DFT results

Compound & Symmetry & Functional & Magnetic moment per atom [Bohr magnetons per atom] \\
\hline
alpha-GeTe & - & r2SCAN+D4 & 0.00 \\
Th3Ru2Al4 & P-6 & DFT (r2SCAN) & 0.00 \\
K5LiO2S & P4/mmm & r2SCAN+rVV10 & 0.00 \\
Li3SrAlTe4 & P-43m & DFT (r2SCAN) & 0.00 \\